formula	symmetry	method	modulus of elasticity in shear [GPa]	elastic modulus [GPa]
TiRuO4 (titanium ruthenium oxide)	P-421m, #113	r²SCAN+U	106	277
As1 Au1 In2 Te2	I-42m, #121	r2SCAN	11	29
Fe2HfSi (iron hafnium silicide)	Fm-3m, #225	r2SCAN	137	343
ScFeGe (scandium iron germanide)	Pnnm, #58	r2SCAN	65	157
MnIrB (manganese iridium boride)	P-62m, #189	r2SCAN	111	287
CsCr2OsO6 (cesium chromium osmium oxide)	Cmcm, #63	r²SCAN+U	26	69
HfNiGe (hafnium nickel germanide)	Pnma, #62	r2SCAN	95	240
ThCr2Si2-type SrCo2Si2	I4/mmm	r2SCAN	67	159
TaNb3Be4B4 (tantalum niobium beryllium boride)	Pmm2, #25	r2SCAN	224	513
La2FeVO6 (lanthanum iron vanadium oxide)	P21/c, #14	r²SCAN+U	74	193
Ti2FeCo2Sb3 (titanium iron cobalt antimonide)	P3m1, #156	r2SCAN	58	148
Tl2S	P-3m1	r²SCAN+rVV10	9	23